| formula | symmetry | case | experiment | functional | result |
|---|---|---|---|---|---|
| monoclinic TiHfB2 | P2_1/m, monoclinic | - | - | LDA | DOS near E_F (about ±0.2 eV) 0.517 states/eV per atom; G_Hill 185.4 GPa; VRH-averaged elastic modulus E 435.3 GPa; ν (Hill average) 0.174; polycrystalline longitudinal sound velocity 7.194 km s⁻¹; polycrystalline transverse sound velocity 4.520 km s⁻¹ |
| Cu | Fm-3m | - | - | GGA-PBE | DOS near E_F (about ±0.2 eV) 0.296 states/eV per atom; mean Fermi speed 10.94 10⁵ m/s |
| TaWN2 | P3m1 | -2% uniaxial strain along [0001] | - | GGA-PBE | DOS near E_F (about ±0.2 eV) 0.698 states/eV per atom; mean Fermi speed 3.005 10⁵ m/s; strain energy E_s 4.406 meV per atom; uniaxial stress (tension positive) -5.702 GPa |
| NiRuAl2 | P4/mmm | - | - | r²SCAN | DOS near E_F (about ±0.2 eV) 0.325 states/eV per atom; mean Fermi speed 5.599 10⁵ m/s |
| rhombohedral CoFeSi4 | R-3m, rhombohedral | +2.4% biaxial strain in the (0001) plane | - | LAK | DOS near E_F (about ±0.2 eV) 0.548 states/eV per atom |
| Ir2PtNiSi4 | Pm | - | - | GGA-PBEsol | DOS near E_F (about ±0.2 eV) 0.196 states/eV per atom |
| trigonal MoHfS2Te2 | P3m1, trigonal | +0.8% biaxial strain in the (0001) plane | - | LDA | DOS near E_F (about ±0.2 eV) 0.400 states/eV per atom |
| Cu2ZnSnO4 | P-3m1 | at 4 GPa | - | LDA | DOS near E_F (about ±0.2 eV) 0.458 states/eV per atom; spin polarization near E_F -27.61 %; largest local spin magnetic moment μ_spin 0.144 Bohr magnetons |
| hexagonal PbPt | - | +1% biaxial strain in the (10-10) plane, other dimensions held | - | GGA-PBEsol | DOS near E_F (about ±0.2 eV) 0.503 states/eV per atom; mean Fermi speed 7.695 10⁵ m/s; strain energy E_s 2.816 meV per atom; average in-plane stress (σ_xx + σ_yy)/2 (tensile > 0) 2.482 GPa |
| rhombohedral GaInPSb | R3m, rhombohedral | +3% uniaxial strain along [11-20] | - | WC | DOS near E_F (about ±0.2 eV) 0.141 states/eV per atom |
| cubic silver (Ag) | Fm-3m, cubic | - | shear modulus 27 GPa, Young's modulus 82.7 GPa (fcc), C11 120 GPa (fcc, single crystal, 298 K), C12 92 GPa (cubic, 298 K) | LDA | DOS near E_F (about ±0.2 eV) 0.255 states/eV per atom; mean Fermi speed 14.38 10⁵ m/s; G_Hill 38.21 GPa; VRH-averaged elastic modulus E 105.0 GPa; elastic stiffness c11 166.3 GPa; elastic stiffness c12 125.8 GPa |
| hcp cobalt | P6_3/mmc, hexagonal | +2% uniaxial strain along [0001] | unstrained Co (P63/mmc): ordered moment 1.72 μB (for Co, 0 K, neutron diffraction) | LDA | DOS near E_F (about ±0.2 eV) 0.931 states/eV per atom; mean Fermi speed 3.550 10⁵ m/s; spin polarization near E_F -53.86 %; largest local spin magnetic moment μ_spin 1.539 Bohr magnetons |